DFT results

slab model of the orthorhombic Pca21 ZrO2 (111) surface (free-standing, 5 cation layers), polar axis [001], F-substituted surfaces, 4 O per 46 Å² on each face exchanged for 2 F apiece / one-shot HSE06 on r2SCAN+rVV10 orbitals and geometries (remark: this method missed its lab check; the k-mesh can miss a band edge) / IP (bulk VBM, P⁺ surface): 9.28 eV / ionisation potential from the bulk valence band maximum at the negatively polarised face: 9.96 eV